Simulation summary

Calculations on Ag6ScY in C2/m with DFT (r2SCAN) yield a number of electrons in occupied 4d states per Y atom of 2.3, an occupied Y 4d band center relative to the Fermi level of -2.42 eV, a number of electrons in occupied 3d states per Sc atom of 1.8, an occupied Sc 3d band center relative to the Fermi level of -2.06 eV, a number of electrons in occupied 4d states per Ag atom of 9.8 and an occupied Ag 4d band center relative to the Fermi level of -5.11 eV.

With DFT (r2SCAN), we obtain for La3CdAlS7 in P63 a number of electrons in occupied 3p states per S atom of 4.8 and a centroid of the occupied S 3p PDOS (E_VBM = 0) of -1.79 eV.

With DFT (r2SCAN), we obtain for IrRu3 in Pmm2 a number of electrons in occupied 4d states per Ru atom of 7.1, an occupied Ru 4d band center relative to the Fermi level of -3.39 eV, a number of electrons in occupied 5d states per Ir atom of 7.8 and an occupied Ir 5d band center relative to the Fermi level of -4.14 eV.

With DFT (r2SCAN), we obtain for CaIrSb in Pnma a number of electrons in occupied 5d states per Ir atom of 8.5, an occupied Ir 5d band center relative to the Fermi level of -2.35 eV, a number of electrons in occupied 5s states per Sb atom of 1.6, an occupied Sb 5s band center relative to the Fermi level of -10.17 eV, a number of electrons in occupied 5p states per Sb atom of 3.8 and an occupied Sb 5p band center relative to the Fermi level of -3.75 eV.

With DFT (r2SCAN), we obtain for Ge3MoPd2 in Pmc21 a number of electrons in occupied 4p states per Ge atom of 2.6 and an occupied Ge 4p band center relative to the Fermi level of -3.81 eV.

Calculations on CeIrMnSi2 in I-4m2 with DFT (r2SCAN) yield a number of electrons in occupied 5d states per Ir atom of 8.1, an occupied Ir 5d band center relative to the Fermi level of -3.46 eV, a number of electrons in occupied 3p states per Si atom of 2.9 and an occupied Si 3p band center relative to the Fermi level of -3.68 eV.

With DFT (r2SCAN), we obtain for Au2CuIn3La3 in P-62m a number of electrons in occupied 5d states per La atom of 2.2, an occupied La 5d band center relative to the Fermi level of -2.42 eV, a number of electrons in occupied 4f states per La atom of 0.2, an occupied La 4f band center relative to the Fermi level of -1.87 eV, a number of electrons in occupied 3d states per Cu atom of 9.7 and an occupied Cu 3d band center relative to the Fermi level of -3.15 eV.

Calculations on Co2VSi in P4/mmm with DFT (r2SCAN) yield a number of electrons in occupied 3d states per Co atom of 8.0, an occupied Co 3d band center relative to the Fermi level of -2.53 eV, a number of electrons in occupied 3d states per V atom of 3.9, an occupied V 3d band center relative to the Fermi level of -2.08 eV, a number of electrons in occupied 3p states per Si atom of 3.0 and an occupied Si 3p band center relative to the Fermi level of -5.98 eV.

Calculations on Cd2STe in P3m1 with r2SCAN+rVV10 yield a number of electrons in occupied 4d states per Cd atom of 10, a centroid of the occupied Cd 4d PDOS (E_VBM = 0) of -8.52 eV, a number of electrons in occupied 5s states per Te atom of 1.9, a centroid of the occupied Te 5s PDOS (E_VBM = 0) of -10.93 eV, a number of electrons in occupied 5p states per Te atom of 5.1 and a centroid of the occupied Te 5p PDOS (E_VBM = 0) of -2.12 eV.

With r2SCAN+rVV10, we obtain for GaSe5SnSr2 in Cmc21 a number of electrons in occupied 4p states per Se atom of 4.8 and an occupied Se 4p band center relative to the Fermi level of -2.74 eV.

With DFT (r2SCAN), we obtain for Al3Ta5 in Cmmm a number of electrons in occupied 5d states per Ta atom of 4.1, an occupied Ta 5d band center relative to the Fermi level of -2.04 eV, a number of electrons in occupied 3p states per Al atom of 2.3 and an occupied Al 3p band center relative to the Fermi level of -3.23 eV.

With DFT (r2SCAN), we obtain for Ag3La6N2 in I4/mmm a number of electrons in occupied 5d states per La atom of 1.9, an occupied La 5d band center relative to the Fermi level of -1.85 eV, a number of electrons in occupied 4f states per La atom of 0.2, an occupied La 4f band center relative to the Fermi level of -2.21 eV, a number of electrons in occupied 4d states per Ag atom of 9.7 and an occupied Ag 4d band center relative to the Fermi level of -5.11 eV.